Calculated properties

Calculations on monoclinic ordered YHf$_{0.75}$Zr$_{0.25}$P in C2/m, #12 with DFT (PBEsol) yield a N(E) within ~0.4 eV of E$_{F}$ of 0.802 states/eV per atom, an isotropic shear modulus μ (Hill approximation) of 63.26 GPa, a modulus of elasticity (Hill average) of 159.1 GPa, a ν$_{H}$ of 0.258, a longitudinal wave velocity of the polycrystalline aggregate of 5.026 km s⁻¹ and a transverse wave speed c$_{T}$ in a polycrystalline solid of 2.872 km s⁻¹.
With r²SCAN+D3(BJ), we obtain for orthorhombic ordered TiNbSe$_{0.5}$S$_{0.5}$ in Imma, #74 a N(E) within ~0.4 eV of E$_{F}$ of 0.590 states/eV per atom.
Calculations on monoclinic Ga$_{2}$ScZr$_{6}$N$_{3}$ in C2/m, #12 with r²SCAN+D3(BJ)-ATM yield a N(E) within ~0.4 eV of E$_{F}$ of 0.710 states/eV per atom.
Calculations on monoclinic InCdTi$_{10}$ in C2/m, #12 (-3% uniaxial strain parallel to [100]) with DFT (PBEsol) yield a N(E) within ~0.4 eV of E$_{F}$ of 1.338 states/eV per atom, a strain energy per atom of 2.655 meV per atom and a uniaxial stress (+ tensile, − compressive) of -1.427 GPa.
Calculations on hexagonal In$_{3}$Rh$_{2}$La in P6/mmm, #191 with SG4 yield a N(E) within ~0.4 eV of E$_{F}$ of 0.743 states/eV per atom.
With DFT (PBEsol), we obtain for tetragonal Al$_{4}$HgCu in P4/mmm, #123 a N(E) within ~0.4 eV of E$_{F}$ of 0.308 states/eV per atom and a maximum zone-centre vibrational frequency of the computational cell of 333.5 cm^-1.
With BEEF-vdW, we obtain for InGa2N2As in Imm2 a N(E) within ~0.4 eV of E$_{F}$ of 0.158 states/eV per atom.
Calculations on NiAu5Sn6 in R-3 with DFT (PBEsol) yield a N(E) within ~0.4 eV of E$_{F}$ of 0.383 states/eV per atom and a maximum zone-centre vibrational frequency of the computational cell of 191.7 cm^-1.
With DFT (r2SCAN), we obtain for orthorhombic Zn$_{4}$InMg$_{3}$Ca$_{2}$ in C222, #21 a N(E) within ~0.4 eV of E$_{F}$ of 0.486 states/eV per atom and a maximum zone-centre vibrational frequency of the computational cell of 276.8 cm^-1.
With DFT (r2SCAN), we obtain for LaNiSi in Fdd2 a N(E) within ~0.4 eV of E$_{F}$ of 0.727 states/eV per atom.
Calculations on trigonal Al$_{4}$In$_{2}$N$_{3}$As$_{3}$ in P3m1, #156 with DFT (PBEsol) yield a N(E) within ~0.4 eV of E$_{F}$ of 0.081 states/eV per atom, an isotropic shear modulus μ (Hill approximation) of 36.26 GPa, a modulus of elasticity (Hill average) of 96.54 GPa, an elastic constant C$_{11}$ of 139.5 GPa, an elastic constant C$_{12}$ of 76.61 GPa and an elastic constant C$_{13}$ of 60.95 GPa.
With r²SCAN+SOC, we obtain for orthorhombic Ga$_{2}$AlZn$_{3}$Y$_{3}$La$_{3}$ in Imm2, #44 a N(E) within ~0.4 eV of E$_{F}$ of 0.686 states/eV per atom.
Calculations on Zr4AlB7 in P-6m2 with DFT (r2SCAN) yield a N(E) within ~0.4 eV of E$_{F}$ of 0.112 states/eV per atom and a maximum zone-centre vibrational frequency of the computational cell of 786.9 cm^-1.
Calculations on trigonal Sn$_{4}$HfSe$_{9}$Te in P3m1, #156 with rVV10 yield a N(E) within ~0.4 eV of E$_{F}$ of 0.156 states/eV per atom, an isotropic shear modulus μ (Hill approximation) of 16.85 GPa, a modulus of elasticity (Hill average) of 43.40 GPa, an elastic constant C$_{11}$ of 89.83 GPa, an elastic constant C$_{12}$ of 27.15 GPa and an elastic constant C$_{13}$ of 18.75 GPa.
With r²SCAN+SOC, we obtain for orthorhombic Bi$_{3}$Zn$_{4}$Ba$_{2}$P in C222, #21 a N(E) within ~0.4 eV of E$_{F}$ of 0.283 states/eV per atom.
With DFT (PBEsol), we obtain for Hf₂TiCoV₄Ge₄ in Amm2 (pressure: 5 GPa) a N(E) within ~0.4 eV of E$_{F}$ of 0.725 states/eV per atom.
With r²SCAN+rVV10, we obtain for monoclinic PbAlAg$_{4}$Sr$_{2}$Ge$_{2}$ in C2, #5 a N(E) within ~0.4 eV of E$_{F}$ of 0.322 states/eV per atom and an excess enthalpy over a mechanical mixture of Imm2 SrAg$_{2}$PbGe and Imm2 SrAg$_{2}$AlGe of -7.228 meV per atom.
With SCAN+rVV10, we obtain for triclinic WScMg$_{2}$S$_{5}$O in P1, #1 a N(E) within ~0.4 eV of E$_{F}$ of 0.276 states/eV per atom.
With PBEsol+U, we obtain for NdRh2Pt3 in Cmmm (remark: doubtful) a N(E) within ~0.4 eV of E$_{F}$ of 0.776 states/eV per atom.
With LAK, we obtain for cubic Al$_{6}$TiSc in Fm$\bar{3}$m, #225 a N(E) within ~0.4 eV of E$_{F}$ of 0.387 states/eV per atom.
Calculations on tetragonal Ni$_{2}$Mo$_{5}$V in P$\bar{4}$m2, #115 with DFT (PBEsol) yield a N(E) within ~0.4 eV of E$_{F}$ of 1.175 states/eV per atom, an isotropic shear modulus μ (Hill approximation) of 112.8 GPa, a modulus of elasticity (Hill average) of 295.7 GPa, a maximum zone-centre vibrational frequency of the computational cell of 318.1 cm^-1, an excess enthalpy over a mechanical mixture of Pm$\bar{3}$n V$_{3}$Ni and Pm$\bar{3}$n Mo$_{3}$Ni of 3.214 meV per atom and a ν$_{H}$ of 0.311.
Calculations on triclinic AlTi$_{4}$Sb in P$\bar{1}$, #2 with hybrid DFT (HSE06) yield a N(E) within ~0.4 eV of E$_{F}$ of 0.592 states/eV per atom.
Calculations on InP in P63/mmc with SCAN yield a N(E) within ~0.4 eV of E$_{F}$ of 0.330 states/eV per atom.
With hybrid DFT (HSE06), we obtain for monoclinic Al$_{3}$SbTe$_{2}$ in C2/m, #12 a N(E) within ~0.4 eV of E$_{F}$ of 0.250 states/eV per atom.